Calculated properties

hybrid DFT (HSE06) run on B1 S3 Sn1 (P21/c, monoclinic) finished: calculated least direct gap = 2.43 eV, calculated band gap with spin-orbit coupling = 2.38 eV, calculated least direct gap with spin-orbit coupling = 2.41 eV
hybrid DFT (HSE06) run on Be2 Te3 Zn1 (Cc, monoclinic) finished: calculated least direct gap = 3.14 eV, calculated band gap with spin-orbit coupling = 2.46 eV, calculated least direct gap with spin-orbit coupling = 2.90 eV
hybrid DFT (HSE06) run on Bi1 O9 Sb3 (P21/m, monoclinic) finished: calculated least direct gap = 3.76 eV, calculated band gap with spin-orbit coupling = 3.62 eV, calculated least direct gap with spin-orbit coupling = 3.66 eV
hybrid DFT (HSE06) run on O1 S3 Zr2 (C2/m, monoclinic) finished: calculated least direct gap = 2.14 eV, calculated band gap with spin-orbit coupling = 1.95 eV